First-principles data

formula, space group, system, method, remark, result
AlSbSe4, C2/m, "neutral Al vacancy, 36-atom cell", r2SCAN+D3(BJ), -, average nearest-neighbor outward relaxation at the defect site -0.198 Å; maximum host-atom displacement 0.618 Å
Cr9Ru4, R-3m, -, r2SCAN, -, density of states within about 0.4 eV of the Fermi energy 0.976 states/eV per atom
SrCa₂ZnN, P4/mmm, "neutral Va_Zn defect, 30-atom supercell, referenced to the pure elements", BEEF-vdW, doubtful: it includes the strain energy of another functional's geometry, formation energy E_f 0.7 eV
In2GaTe3, I4/mmm, -, PET-OMAD-S (machine-learned potential), -, formation enthalpy -0.3 eV atom⁻¹
antifluorite Mg₂Ge, -, "neutral Ge_Mg defect, Ge-rich limit, 24-atom supercell", PET-MAD-S 1.6 (machine-learned potential), -, formation energy E_f 1.3 eV
LiSbF₆, R3̄, "Zn_Li defect, substitution level 1/4", r2SCAN, doubtful, total magnetic moment per cell 0.407 Bohr magnetons; maximum local spin moment 0.027 Bohr magnetons
Pt₈Ga, I4/mmm, -, r2SCAN+SOC, -, density of states within about 0.2 eV of the Fermi energy 0.936 states/eV per atom
Al2PAs, R-3m, "neutral As vacancy, 32-atom cell", HSE12s, -, density of states within about 0.4 eV of the Fermi energy 0.177 states/eV per atom
Sb2AsS2, C2/m, "sheet, 3 layers", HISS+SOC, doubtful: this k-mesh is coarse for a metal, E_vac − E_CBM 3.6 eV
EuHg, Pm-3m, "(110) surface, 10.7 Å film", HISS, -, calculated VBM–CBM gap 0.0 eV
MgMnF₄ (001) surface, C2/c, t_film = 3.6 Å, HSE06, -, specific surface energy 0.5 J/m²
YCoRuGe2, I-4m2, -, r2SCAN, -, density of states within about 0.2 eV of the Fermi energy 0.405 states/eV per atom
CsGeTaS₅ (010) surface, P1̄, t_film = 13.2 Å, PBEsol, -, E_vac − E_CBM 4.2 eV
Rh₃NiAl₆, P3m1, "neutral Va_Rh defect (site 2 of 3), 30-atom host supercell", LDA, -, density of states within about 0.4 eV of the Fermi energy 0.447 states/eV per atom
CrCo₂Ge, Fm3̄m, -, BEEF-vdW, -, net magnetic moment μ 1.0 μ_B/atom
HfTeHI, R3m, "freestanding sheet, 1-layer slab", HISS+SOC, doubtful, IP 4.5 eV